Calculated properties

Calculations on TlSrMoF6 [No. 163] with r2SCAN+U yield a 6s orbital population per Tl atom (occupied states) of 1.9, an occupied Tl 6s band centre relative to the VBM of -3.01 eV, a 6p orbital population per Tl atom (occupied states) of 0.3, an occupied Tl 6p band centre relative to the VBM of -4.51 eV, a 4d orbital population per Mo atom (occupied states) of 3.9 and an occupied Mo 4d band centre relative to the VBM of -2.45 eV.
With DFT (r2SCAN), we obtain for Ag2GeSbS4 [No. 31] a mean atoms-in-molecules (AIM) basin volume for Ag of 21.7 Å³, a mean atoms-in-molecules (AIM) basin volume for Ge of 13.7 Å³, a mean atoms-in-molecules (AIM) basin volume for Sb of 28.2 Å³ and a mean atoms-in-molecules (AIM) basin volume for S of 26.2 Å³.
With DFT (r2SCAN), we obtain for La2HfN2S2 [No. 139] an ab-plane effective electron mass of 0.39 m₀ and an electron mass parallel to the c-axis of 0.83 m₀.
Calculations on ScCrP [No. 189] with DFT (r2SCAN) yield a net magnetization of 0.00 μ_B/atom.